{"compound": "clean tantalum (110) versus OH-terminated amorphous HfO2 (6.7 OH/nm²)", "system": "initial uptake of tetrakis(dimethylamido)hafnium with no inhibitor, under 10 Pa of precursor", "method": "transition-state theory on r2SCAN+rVV10 (no better than guessing on published processes)", "remark": "this method missed its lab check on sticking probabilities; first steps on ideal surfaces, not a film's selectivity; one patch of a glass that a learned potential made; this approach missed its lab check on selectivity; uptake on Ta(110) may be too high", "lg of the substrate-to-substrate uptake rate ratio, Ta(110) divided by HfO2, T = 150 °C": 0.0, "lg of the substrate-to-substrate uptake rate ratio, Ta(110) divided by HfO2, T = 250 °C": 0.0, "lg of the substrate-to-substrate uptake rate ratio, Ta(110) divided by HfO2, T = 350 °C": 0.0}